monoclinic hafnium oxide, carbon incorporated on the oxygen sublattice neighboring lanthanum incorporated on the hafnium sublattice, +3 charge state, on the oxygen site with 3 hafnium neighbors between 2.04 and 2.14 Å | r2SCAN (remark: such values missed their lab check, which had only other elements; the frozen core may make Hf's shifts 10 to 20% too large) | initial-state Hf 4f binding-energy shift from the perfect crystal (one atom 2.5 Å from the defect's centre): 0.58 eV | initial-state Hf 4f binding-energy shift from the perfect crystal (one atom 2.6 Å from the defect's centre): 0.69 eV